Computed values

formula & symmetry & system & method & dissolution energy of calcium [eV] & solution energy of Ca at the solubility limit [eV] & Ca impurity relaxation volume Ω_rel [Å3] \\
\hline
Hf5N2 & C2/c, No. 15 & dilute Ca solute & r²SCAN & 1.77 & 1.77 & 5.5 \\